At the r2SCAN meta-GGA level, Nb4AlGeC2 (space group P-6m2, hexagonal) shows a lattice constant a of 3.174 Å, a lattice constant c of 13.25 Å, a density of 7.112 g/cm³, a mean distance to the nearest neighbour of 2.343 Å and a shortest distance between two atoms of 2.190 Å.
At the GGA-PBEsol level, Mn3Sn2S2 (manganese tin sulfide) (space group R-3m, rhombohedral) shows a lattice constant a of 5.330 Å and a lattice constant c of 13.49 Å.
At the r2SCAN meta-GGA level, Li2CeN2 (lithium cerium nitride) (space group P-3m1, trigonal) shows a lattice constant a of 3.570 Å, a lattice constant c of 5.432 Å, a density of 5.041 g/cm³, a mean distance to the nearest neighbour of 2.116 Å and a shortest distance between two atoms of 2.044 Å. Experimentally, Li2CeN2 (P-3m1) has a = 3.557, c = 5.496 Å.
According to r2SCAN meta-GGA, a Fe(Nb) center (5-fold site) in tetragonal Nb4N3 (1 out of 20) has a lattice constant a of 4.384 Å, a lattice constant c of 8.615 Å, a mean distance from the doped site to its 5 nearest neighbours of 2.283 Å and a change in volume per atom of -0.537 %.
At the r2SCAN meta-GGA level, an As(Sn) center in cassiterite (tin(IV) oxide) (1 out of 8) shows a lattice constant a of 4.745 Å, a lattice constant c of 3.186 Å, a mean distance from the doped site to its 6 nearest neighbours of 1.976 Å and a change in volume per atom of -1.086 %.
At the r²SCAN+D3(BJ) level, VBr2I (space group Cmcm, orthorhombic) (remark: doubtful: the cells may be in different spin or electronic states, so their differences needn't come from the stated change) shows a lattice constant a of 11.26 Å, a lattice constant b of 6.979 Å and a lattice constant c of 6.256 Å.
At the r2SCAN meta-GGA level, a Fe(Rh) center (11-fold site) in ZrRh5Si (zirconium rhodium silicide) (space group P4/mmm, tetragonal) (1 out of 20) shows a lattice constant a of 3.952 Å, a lattice constant c of 6.685 Å, a mean distance from the doped site to its 2 nearest neighbours of 2.469 Å and a change in volume per atom of -0.013 %.
According to r2SCAN meta-GGA, Y4Sc3InN8 (yttrium scandium indium nitride) (space group P2/m, monoclinic) has a lattice constant a of 5.769 Å, a lattice constant b of 3.345 Å and a lattice constant c of 11.07 Å.
According to r2SCAN meta-GGA, La2Pd3Zn6 intermetallic (space group P-62m, hexagonal) has a lattice constant a of 7.692 Å, a lattice constant c of 4.099 Å, a density of 7.822 g/cm³, a mean distance to the nearest neighbour of 2.671 Å and a shortest distance between two atoms of 2.524 Å.
According to r2SCAN meta-GGA, MgPt2Ga intermetallic (space group P4/mmm, tetragonal) has a lattice constant a of 4.062 Å and a lattice constant c of 3.619 Å.
At the r2SCAN meta-GGA level, a Ru(Nb) center in WC-type niobium(III) nitride (space group P-6m2, hexagonal) (1 out of 18) shows a lattice constant a of 2.953 Å, a lattice constant c of 2.866 Å, a mean distance from the doped site to its 6 nearest neighbours of 2.317 Å and a change in volume per atom of -0.151 %.
At the r2SCAN meta-GGA level, a Fe(Co) center (4-fold site) in MgCo6AsP3 (space group P-6m2, hexagonal) (1 out of 18) (remark: doubtful: the cells may be in different spin or electronic states, so their differences needn't come from the stated change) shows a lattice constant a of 6.613 Å, a lattice constant c of 3.371 Å, a mean distance from the doped site to its 4 nearest neighbours of 2.241 Å and a change in volume per atom of 0.612 %.